DFT results

When a Sn atom occupying a Ti lattice site (Sn(Ti)) in titanium disilicide in Fddd is calculated with optB86b-vdW on r²SCAN geometries (remark: not checked against measurements), the dissolution energy of Sn with elemental bulk Sn and Ti as reference states is 4.59 eV.